| compound | functional | remark | result |
|---|---|---|---|
| the Σ35 (513)[11-2] symmetric tilt grain boundary in rock-salt TiC | PBEsol | not checked against measurements | E_GB 2.336 J m⁻² |
| Σ79 (11 1 6)[11-2] symmetric tilt grain boundary in bcc Mo | PBEsol | the same calculation in r2SCAN missed its lab check | E_GB 2.259 J m⁻² |
| (-101) twin interface in monoclinic HfO₂ | PBEsol | not checked against measurements | E_GB 0.704 J m⁻² |
| WSi₂ (C11b), (103)[010] symmetric tilt grain boundary | RPBE | not checked against measurements | E_GB 0.787 J m⁻² |
| Σ5 (210)[001] STGB in fcc Ir | PBEsol | the same calculation in r2SCAN missed its lab check | E_GB 1.799 J m⁻² |
| the Σ5 (001) twist grain boundary in bcc Ta | RPBE | the same calculation in r2SCAN missed its lab check | E_GB 1.132 J m⁻² |
| Σ33 (225)[1-10] CSL symmetric tilt grain boundary in Cu (fcc) | r2SCAN | this method missed its lab check; may depend on the cell's size | E_GB 0.593 J m⁻²; BFV (boundary free volume per unit area) 0.10 Å |
| the asymmetric 78° grain boundary (5 1 3)/(-5 2 1) in MnP-type NiSi | RPBE | not checked against measurements | E_GB 0.87 J m⁻² |
| Σ21 (541)[-111] symmetric tilt grain boundary in bcc W | RPBE | the same calculation in r2SCAN missed its lab check | E_GB 2.290 J m⁻² |
| Σ75 (7-51)[11-2] symmetric tilt grain boundary in fcc Ag | RPBE | the same calculation in r2SCAN missed its lab check; a lower structure may exist | E_GB 0.328 J m⁻² |
| the Σ75 (7-51)[11-2] symmetric tilt grain boundary in fcc Rh | RPBE | the same calculation in r2SCAN missed its lab check | E_GB 1.237 J m⁻² |
| Σ25 (710)[001] symmetric tilt grain boundary in rock-salt TiN | r2SCAN | not checked against measurements | E_GB 2.053 J m⁻²; area-normalized excess volume 1.04 Å |
| Σ3 (110) twist grain boundary in rock-salt MgO | PBEsol | not checked against measurements | E_GB 2.394 J m⁻² |
| the Σ3 (22-1)/(001)[1-10] asymmetric tilt grain boundary in L12 Al3Sc | RPBE | not checked against measurements | E_GB 0.743 J m⁻² |
| Σ9 (111)/(-1-15)[1-10] asymmetric tilt grain boundary in CsCl-type NiAl | RPBE | not checked against measurements | E_GB 0.887 J m⁻² |
| Σ7 (321)[-111] symmetric tilt grain boundary in diamond-cubic Si | r2SCAN | not checked against measurements | E_GB 0.728 J m⁻²; BFV (boundary free volume per unit area) 0.06 Å |